Simulation summary

## GaN (P6₃mc), Y replacing Ga at a mixed edge–screw threading dislocation with an a+c Burgers vector, slip vector 1/3⟨11-23⟩, slip plane (11̄00), line sense [0001], minimum-energy core found, single defect in a cell 10.4 Å long along the line
r2SCAN results
nearest-neighbor distance of Y at the dislocation core, charge state 0: 2.28 Å
net atomic charge of Y at the dislocation core from Löwdin population analysis, charge state 0: 1.18 e
lowest-energy site to core center distance (q = 0): 3.0 Å
Voronoi excess volume, before segregation, of its most favourable core site at charge 0: 9.9 %